Simulation summary

r2SCAN meta-GGA run on TiAlN2 (#141), Cu(Ti), ordered alloy finished: partial charge on copper from Bader analysis = 0.73 e, local magnetic moment on Cu = 0.0 μB, defect relaxation volume = 0.9 Å3, shortest Cu-N interatomic distance = 2.12 Å
r2SCAN on r2SCAN+rVV10 geometries run on pristine copper (111) substrate, surface Cu atom (bonded to 9 Cu, and to F of the adsorbate; 0.1 Å above the adsorbate-free surface's top heavy atom) beside intact adsorbed AlMe2F, coverage = 1.14/nm2 finished: ground-state Bader charge of Cu = 0.13 e, Cu Bader charge (core-hole state, incl. hole charge) = 0.64 e
r2SCAN meta-GGA run on ZnTe (#216), substitutional Cu on the Zn site at the (111) intrinsic stacking fault, in the q = -1 charge state finished: net atomic charge of Cu from Bader analysis, site nearest the fault plane = 0.23 e, nearest-neighbour distance of Cu at the site closest to the fault plane = 2.582 Å, net atomic charge of Cu from Bader analysis, far from the fault = 0.22 e, Cu nearest-neighbour distance far from the fault plane = 2.576 Å
r2SCAN meta-GGA run on Cu atom dissolved interstitially in amorphous Hf41Si11N48, initially placed in the largest voids and relaxed, averaged over sites (remark: a learned potential made the glass) finished: Bader charge of Cu at the transition state of the easiest hop = -0.27 e, Bader volume of Cu at the transition state of the easiest hop = 16.7 Å3, atomic magnetic moment of Cu at the saddle of the minimum-barrier hop = 0.0 μB, distance from Cu to its nearest atom at the easiest hop's saddle = 2.07 Å
r2SCAN+rVV10 run on one Cu atom on free-standing monolayer 1H-WSe2 with one Se vacancy in the upper face, where it lands from above finished: atoms-in-molecules (AIM) charge on Cu = 0.00 e, m_Hirshfeld(Cu) = 0.13 μB, total magnetisation = 1 μB, nearest-neighbour Cu–W distance = 2.56 Å
r2SCAN meta-GGA run on ZrN (#225), Cu(Zr) finished: partial charge on copper from Bader analysis = 0.61 e, local magnetic moment on Cu = 0.0 μB, defect relaxation volume = -1.4 Å3, shortest Cu-N interatomic distance = 2.10 Å
r2SCAN meta-GGA run on single Cu atom inserted into an amorphous SiN:H network with 20 at.% H, charge q = +1, average of all cells (remark: the glass is a bond-switching model; the guest binds to a flaw of the glass in some cells) finished: Bader net charge qB of Cu at the initial site of the migration path = 0.59 e, total magnetization at the starting point of the migration path = 0 μB, shortest interatomic distance to Cu in the initial state of migration = 1.88 Å, E_strain of the glass (initial state of migration) = 0.74 eV
r2SCAN meta-GGA run on Cu atom dissolved interstitially in amorphous WO3, charge q = +2, average of all cells (remark: a learned potential made the glass) finished: Bader charge of copper (Cu) at the saddle point of the diffusion hop = 1.30 e, saddle-point net spin moment for migration = 1 μB, d_min(Cu–X), X = any atom, migration saddle point = 1.81 Å, transition-state strain energy of the glass matrix for migration = 1.75 eV